DFT results

crystal, system, method, remark, result
reaction Ru(dmbd)(CO)3* + O* → Ru(dmbd)(CO)2* + CO2* on Ru(0001) precovered with 5.0 O per nm², "1.59 nm² cell, dmbd: 2,3-dimethylbutadiene", harmonic transition-state theory on rev-vdW-DF2, "this method missed its lab check on clean surfaces' barriers; only an estimate, as no saddle converged; may be too fast, as any rise to the separated fragments isn't counted", "log10(kf/s⁻¹) at 200 °C, per site at unit coverages -6.3; log10(kf/s⁻¹) at 300 °C, per site at unit coverages -2.8; log10(kf/s⁻¹) at 400 °C, per site at unit coverages -0.2"
the reaction CH2CHCH2* + O* → CH2CCH2* + OH* on Mo(111), -, harmonic transition-state theory on r2SCAN+rVV10//rev-vdW-DF2, the same calculation in rev-vdW-DF2 missed its lab check on barriers, "log10(kf/s⁻¹) at 200 °C, per site at unit coverages 0.9; log10(kf/s⁻¹) at 300 °C, per site at unit coverages 3.0; log10(kf/s⁻¹) at 400 °C, per site at unit coverages 4.5; log10 of the backward rate constant in site⁻¹ s⁻¹ at 300 °C and unit coverages 7.1"